DFT results

aqueous cleavage of the Si-H bond of Si(SiH3)(PH2)(OH)-H (a cluster model of silicon with phosphorus) by water, model with 3 extra explicit waters, reacting associatively in pure water | ωB97M-V/C-PCM//B3LYP-D4 (remark: this method missed its lab check) | Gibbs free energy of the reactant complex relative to the separated reactants at 25 °C: 13.6 kJ mol⁻¹ | Gibbs free energy of the intermediate (adduct) relative to the separated reactants at 25 °C: 91.3 kJ mol⁻¹ | G$_{rel}$ of the second TS (Si–H bond rupture with H transfer, 25 °C, zero at the isolated reactants): 107.0 kJ mol⁻¹ | Gibbs free energy change from the separated reactants to the product complex at 25 °C: -65.0 kJ mol⁻¹
the aqueous cleavage of the Ga-As bond of Ga(OH)2(H2O)-AsH2 (a cluster model of GaAs) by acetic acid, 3 further explicit waters, etchant at 1 mol/L, a path on which the metal first binds the new group | ωB97M-V/C-PCM//B3LYP-D4 (remark: this method missed its lab check; includes the metal's uptake of water; the metal may hold too few waters) | Gibbs free energy of the reactant complex relative to the separated reactants at 25 °C: -12.2 kJ mol⁻¹ | Gibbs energy of the first transition state relative to the separated reactants (3 H transfers, 25 °C): 106.2 kJ/mol | Gibbs energy of the first intermediate relative to the separated reactants (with the bond whole and no new group other than water on the metal, 25 °C): 50.5 kJ/mol | free energy of the second transition state (Ga–O bond formation and hydrogen transfer) with respect to the isolated reactants at 25 °C: 46.6 kJ mol⁻¹ | free energy of intermediate 2, with the bond unbroken and a new non-aqua ligand on the metal centre, relative to the isolated reactants at 25 °C: 7.6 kJ mol⁻¹ | Gibbs free energy change from the separated reactants to the product complex at 25 °C: -0.8 kJ mol⁻¹
the aqueous cleavage of the Si-O bond of Si(OSiH3)2Cl-OSiH3 (a cluster model of SiO2) by HF with H3O⁺, 3 further explicit waters, etchant at 1 mol/L, its parts already together, associative path | ωB97M-V/C-PCM//B3LYP-D4 (remark: this method missed its lab check) | Gibbs free energy of the reactant complex relative to the separated reactants at 25 °C: 51.8 kJ mol⁻¹ | relative Gibbs energy of TS1 (Si-F bond forming and H transfer, 25 °C, separated reactants taken as zero): 86.0 kJ mol⁻¹ | ΔG of the first intermediate (adduct) vs. separated reactants at 25 °C: 72.3 kJ mol⁻¹ | ΔG of the second intermediate vs. separated reactants (adduct, 25 °C): 59.9 kJ mol⁻¹ | Gibbs free energy change from the separated reactants to the product complex at 25 °C: 30.0 kJ mol⁻¹
the aqueous cleavage of the Ge-H bond of GeH(GeH3)2-H (a cluster model of germanium) by OH⁻, 2 further explicit waters, etchant at 1 mol/L, associative path | PBE0-D3(BJ)/SMD//B3LYP-D4 (remark: this method missed its lab check) | Gibbs free energy of the reactant complex relative to the separated reactants at 25 °C: 28.8 kJ mol⁻¹ | ΔG‡(TS1) vs. separated reactants (Ge–O formation, 25 °C): 83.4 kJ mol⁻¹ | ΔG of the first intermediate (adduct) vs. separated reactants at 25 °C: 81.3 kJ mol⁻¹ | G(INT2) − G(separated reactants) at 25 °C (bond broken, new group on the center): 107.6 kJ mol⁻¹ | G$_{rel}$ of the 3rd TS (H transfer, T = 25 °C, zero at separated reactants): 105.9 kJ mol⁻¹ | Gibbs free energy change from the separated reactants to the product complex at 25 °C: 22.2 kJ mol⁻¹
aqueous cleavage of the Si-O bond of Si(OH)-O at a bridgehead of the cage Si(OSiH2O)3SiH (a cluster model of SiO2) by HF with H3O⁺, 3 extra explicit H2O, [preassociated etchant] = 1 M, associative mechanism | ωB97M-V/C-PCM//B3LYP-D4 (remark: this method missed its lab check) | Gibbs free energy of the reactant complex relative to the separated reactants at 25 °C: 33.4 kJ mol⁻¹ | relative Gibbs energy of TS1 (Si-F bond forming and H transfer, 25 °C, separated reactants taken as zero): 81.8 kJ mol⁻¹ | Gibbs free energy of the intermediate (adduct) relative to the separated reactants at 25 °C: 67.4 kJ mol⁻¹ | ΔG‡ of the second TS (Si–O scission with H transfer, 25 °C) measured from the separated reactants: 66.1 kJ mol⁻¹ | Gibbs free energy change from the separated reactants to the product complex at 25 °C: 4.1 kJ mol⁻¹
oxidation of the Ge–Si bond in the SiGe cluster model GeH$_2$(SiH$_3$)-SiH$_3$ by H$_2$SO$_5$ in aqueous solution, 3 additional explicit water molecules, 1 M preassociated etchant, single-step oxidation | ωB97M-V/C-PCM//B3LYP-D4 (remark: this method missed its lab check) | Gibbs free energy of the reactant complex relative to the separated reactants at 25 °C: 39.2 kJ mol⁻¹ | Gibbs energy of the transition state relative to the separated reactants (Ge-O forms, Si-O forms, Ge-Si breaks, O-O breaks and 2 H transfers, 25 °C): 142.1 kJ/mol | Gibbs free energy change from the separated reactants to the product complex at 25 °C: -416.0 kJ mol⁻¹
the aqueous cleavage of the Nb-O bond of NbO(OH)2-ONbO(OH)2 (a cluster model of Nb2O5) by water, 3 further explicit waters, in pure water, hydrolysis | ωB97M-V/SMD//B3LYP-D4 (remark: this method missed its lab check; includes the metal's uptake of water; the metal may hold too few waters; forms with a further bridge, which can be much lower, were left out) | Gibbs free energy of the reactant complex relative to the separated reactants at 25 °C: -17.9 kJ mol⁻¹ | free energy barrier to Nb–O bond breaking measured from the isolated reactants at 25 °C: 35.0 kJ mol⁻¹ | Gibbs free energy change from the separated reactants to the product complex at 25 °C: 25.6 kJ mol⁻¹
cleavage of the Si–N bond of the silicon nitride cluster model Si(NHSiH$_3$)(OH)$_2$-NHSiH$_3$ by H$_3$PO$_4$ in aqueous solution, 1 M etchant, 3 more waters treated explicitly, associative channel | r²SCAN-D4/SMD//B3LYP-D4 (remark: this method missed its lab check) | Gibbs free energy of the reactant complex relative to the separated reactants at 25 °C: 13.6 kJ mol⁻¹ | ΔG‡(TS1) vs. separated reactants (Si–O formation, 25 °C): 36.3 kJ mol⁻¹ | Gibbs free energy of the intermediate (adduct) relative to the separated reactants at 25 °C: -1.4 kJ mol⁻¹ | Gibbs free energy of TS2 (Si–N bond cleavage) relative to the separated reactants at 25 °C: 13.8 kJ mol⁻¹ | Gibbs free energy change from the separated reactants to the product complex at 25 °C: -44.4 kJ mol⁻¹
Ge-Si bond oxidation in an aqueous medium with HO$_2$⁻ as the oxidant (SiGe represented by a GeH(SiH$_3$)$_2$-SiH$_3$ cluster), 3 additional explicit water molecules, 1 M etchant, stepwise oxidation | PBE0-D3(BJ)/SMD//B3LYP-D4 (remark: this method missed its lab check) | Gibbs free energy of the reactant complex relative to the separated reactants at 25 °C: 30.3 kJ mol⁻¹ | ΔG‡(TS1) vs. separated reactants (Si–O formation, 25 °C): 38.4 kJ mol⁻¹ | Gibbs energy at 25 °C of intermediate 1 (bond not yet cleaved) with respect to the infinitely separated reactants: 11.3 kJ mol⁻¹ | ΔG of IM2 relative to isolated reactants at 25 °C (bond broken, vacated site empty): 13.7 kJ mol⁻¹ | Gibbs energy of the third transition state relative to the separated reactants (Ge-O forms and O-O breaks, 25 °C): 47.8 kJ/mol | Gibbs free energy change from the separated reactants to the product complex at 25 °C: -386.4 kJ mol⁻¹
cleavage of the Si–N bond of the silicon nitride cluster model Si(NHSiH$_3$)$_2$(OH)-NHSiH$_3$ by H$_2$SO$_4$ in aqueous solution, 3 extra explicit H2O, [preassociated etchant] = 1 M, associative mechanism | ωB97M-V/C-PCM//B3LYP-D4 (remark: this method missed its lab check) | Gibbs free energy of the reactant complex relative to the separated reactants at 25 °C: -7.6 kJ mol⁻¹ | ΔG‡(TS1) vs. separated reactants (Si–O formation, 25 °C): 7.1 kJ mol⁻¹ | ΔG of the first intermediate (adduct) vs. separated reactants at 25 °C: 12.2 kJ mol⁻¹ | ΔG of the second intermediate vs. separated reactants (adduct, 25 °C): 11.3 kJ mol⁻¹ | ΔG‡(TS2, H transfer) measured from the separated reactants at 25 °C: 9.7 kJ mol⁻¹ | Gibbs energy ΔG at 25 °C of the third intermediate (an adduct) referenced to infinitely separated reactants: -20.6 kJ mol⁻¹
reaction of H$_3$O⁺(aq) with the SiO$_2$ model cluster Si(OH)$_2$F-OSiH$_3$ that hydrolyzes the Si–O bond, 1 M etchant, 2 more waters treated explicitly, associative channel | LC-ωPBE-D3(BJ)/SMD//B3LYP-D4 (remark: this method missed its lab check; probably too high, as the hydronium must stay beside the bond) | Gibbs free energy of the reactant complex relative to the separated reactants at 25 °C: 22.8 kJ mol⁻¹ | relative Gibbs energy of TS1 (Si-O bond forming and H transfer, 25 °C, separated reactants taken as zero): 81.8 kJ mol⁻¹ | ΔG of the first intermediate (adduct) vs. separated reactants at 25 °C: 74.9 kJ mol⁻¹ | ΔG of the second intermediate vs. separated reactants (adduct, 25 °C): 76.5 kJ mol⁻¹ | TS3 free energy vs. free reactants (Si-O bond rupture, 25 °C): 79.9 kJ mol⁻¹ | Gibbs free energy change from the separated reactants to the product complex at 25 °C: 49.9 kJ mol⁻¹
Si–Si bond-breaking reaction of SiH$_2$(SiH$_3$)-SiH$_3$, a cluster model for silicon, with HF plus HCl in water, direct mechanism with no adduct intermediate, 3 additional explicit waters, preformed etchant complex at 1 mol/L | r²SCAN-D4/SMD//B3LYP-D4 (remark: this method missed its lab check; a structure keeps a stray imaginary mode) | Gibbs free energy of the reactant complex relative to the separated reactants at 25 °C: 31.8 kJ mol⁻¹